[r²SCAN+D3(BJ)] Si2Te3S (P1) (remark: doubtful: the cell and its end members may not have kept one structure): enthalpy of mixing ΔH_mix from the Ibam end members SiS2 and SiTe2 = 25.62 meV/atom
[DFT-r2SCAN] trigonal Ni7Fe2 (P-31m), neutral vacant nickel site (Va_Ni) (next to 6 Fe and 6 Ni), 27-atom cell, Ni-rich growth conditions: defect formation enthalpy ΔH_f = 1.76 eV
[SevenNet-l3i5+D3(BJ) (machine-learned potential)] trigonal CaSr2O3 (P-3m1): Voigt–Reuss–Hill shear modulus = 59.92 GPa, polycrystalline Young's modulus (Hill) = 147.4 GPa, C11 = 165.6 GPa, C12 = 51.12 GPa, C13 = 54.77 GPa, C33 = 166.2 GPa
[DFT-HSE06] In2Si2O7 (C2/m): calculated VBM–CBM gap = 4.71 eV
[GW (G0W0@r²SCAN)] trigonal PtRbCsC2 (P3m1), (11-20) facet, t_film = 8.2 Å: calculated VBM–CBM gap = 1.41 eV
[PBEsol+SOC] orthorhombic Pt4CoFe5 (Pmmm), (110) facet, t_film = 4.3 Å: magnetic moment per atom = 1.88 Bohr magnetons per atom
[DFT-HSE06] tetragonal Fe2CuInSe4 (I-42m), mercury substituting for indium (Hg_In), 1-in-4 replacement (remark: doubtful: the run may have ended in a false, metastable or unconverged electronic or spin state): calculated widest band gap in the vicinity of the Fermi level = 1.442 eV, calculated highest occupied to lowest unoccupied eigenvalue gap = 0.000 eV
[DFT-r2SCAN] InGa2AlSb4 (P-42m), neutral Al interstitial, 32-atom cell: greatest distance moved by any host atom = 2.711 Å
[DFT-r2SCAN] tetragonal Ge3N4 (I41/amd), molybdenum substituting for germanium (Mo_Ge) (6-fold site), 1-in-12 replacement (remark: doubtful): calculated widest band gap in the vicinity of the Fermi level = 0.357 eV
[rigid-ion Morse (force field)] tetragonal Li2O (P42/mnm), (001) facet, t_film = 9.2 Å: specific surface energy = 1.03 J/m^2
[DFT-HSE06] monoclinic TaCr3Ag2S8 (P2/m), neutral vacant sulfur site (Va_S) (next to 2 Ag and 3 Cr), pure-element reservoirs, 28-atom supercell (remark: not the ground state; doubtful: it includes the strain energy of another functional's geometry): defect formation enthalpy ΔH_f = 2.26 eV
[r²SCAN+D3(BJ)] hexagonal GaInO3 (P63/mmc), yttrium substituting for indium (Y_In), 1-in-6 replacement: substitution energy = -4.82 eV